crystal, case, theory, remark, result
"free-standing Hf₀.₅Zr₀.₅O₂ slab (parent phase: monoclinic P21/c, orientation: (-111), cation layers: 3)", "Hf and Zr occupying alternate planes, relaxed in-plane cell vectors, as-cleaved areas used, adsorbate-free", one-shot HSE06 on r2SCAN+rVV10 orbitals and geometries, not checked against measurements; the k-mesh can miss a band edge, bulk-referenced electron affinity (average of the two surfaces) 2.49 eV
"free-standing HfO₂ slab (parent phase: monoclinic P21/c, orientation: (001), cation layers: 6)", each surface carrying 1 added NH₃ per 26 Å², HSE06 on r2SCAN+rVV10 geometries, not checked against measurements; sensitive to the arrangement of H; the k-mesh can miss a band edge, "depth of the bulk conduction band minimum below the higher of the two surface vacuum levels 1.57 eV; electron affinity E_vac − E_C (bulk E_C, lower of the two faces' vacuum levels) 1.37 eV"